Compound; Case; Theory; Remark; Saturation coverage (until sites run out or further molecules gain over 0.6 eV less than the first) [molecules per nm²]
amorphous SiO2 with 4.1 OH per nm²; inhibitor layer of benzotriazole (bound by benzotriazole + OH* → C6H4N3* + H2O), 1.45 nm² cell; rev-vdW-DF2//r2SCAN+rVV10; "r2SCAN+rVV10 missed its lab check on layers' densities and losses; one patch of a glass that a learned potential made; the full layer is unfavourable at 200 °C and 100 Pa; the slab has a lower form"; 2.1